Calculated properties

Calculations on a SiSn(100) slab (C2) (H-terminated 8.5 Å slab) with DFT-r2SCAN yield a computed Eg^dir of 2.012 eV. With HSE06+D3(BJ), we obtain for a freestanding sheet of Re2ZnO8 (P-3m1) (2 layers thick) a computed Eg^dir of 5.436 eV. With HSE12, we obtain for a Zn4MgSe4Te(010) slab (Imm2) (4.1 Å thick film) a computed Eg^dir of 3.272 eV. With HISS+SOC, we obtain for a PbB2Se4(100) slab (I422) (7.4 Å thick film) a computed Eg^dir of 2.145 eV. Calculations on the (100) surface of CaTiN2 (Pmmn) (3.6 Å film) with HISS yield a computed Eg^dir of 3.595 eV. Calculations on the (11-20) surface of PbSnSe2 (R-3m) (6.4 Å film) with DFT (LDA) (remark: doubtful: the gap is so narrow that the bands may be crossed or inverted) yield a computed Eg^dir of 0.048 eV. Calculations on a sheet of ZrBrCl (R3m) (2 layers) with N12-SX yield a computed Eg^dir of 1.731 eV. With DFT-HSE06, we obtain for the (100) surface of LaRhGeO (P4/nmm) (8.2 Å film) a computed Eg^dir of 0.683 eV.